Computed values

Ti₃Ta₆O₁₄ in P-1 | r2SCAN+U | theoretical density 8.63 g/cm^3 | energy relative to the most stable decomposition products 135 meV per atom | D(EF) 0.12 per eV per atom
MgNiSn in F-43m | r2SCAN+rVV10 | theoretical density 6.07 g/cm^3 | energy relative to the most stable decomposition products 28 meV per atom | atomization energy per atom 3.63 eV atom⁻¹ | D(EF) 0.50 per eV per atom
tetragonal PbTiO₃ in P4mm | r2SCAN+rVV10 | theoretical density 7.96 g/cm^3 | energy relative to the most stable decomposition products -40 meV per atom | atomization energy per atom 5.91 eV atom⁻¹; vs observed: density 7.9 g/cm³ (single crystal)
AgPt₃O₆ in Cmmm | r²SCAN | theoretical density 11.21 g/cm^3 | energy relative to the most stable decomposition products -18 meV per atom | atomization energy per atom 4.28 eV atom⁻¹ | D(EF) 0.23 per eV per atom
SiS₂F₁₂ in R-3 | r2SCAN+rVV10 | theoretical density 2.74 g/cm^3 | energy relative to the most stable decomposition products 16 meV per atom | atomization energy per atom 3.78 eV atom⁻¹
AcP in Fm-3m | r²SCAN | theoretical density 6.81 g/cm^3 | energy relative to the most stable decomposition products -247 meV per atom | atomization energy per atom 5.21 eV atom⁻¹
Li₃Mn₅Ni₅Ge₅ in I-4m2 | r²SCAN | theoretical density 6.75 g/cm^3 | energy relative to the most stable decomposition products 26 meV per atom | atomization energy per atom 3.85 eV atom⁻¹ | D(EF) 0.32 per eV per atom
ordered Ta₀.₅Nb₀.₅C in R-3m | r²SCAN | theoretical density 11.06 g/cm^3 | energy relative to the most stable decomposition products 18 meV per atom | atomization energy per atom 8.07 eV atom⁻¹ | D(EF) 0.33 per eV per atom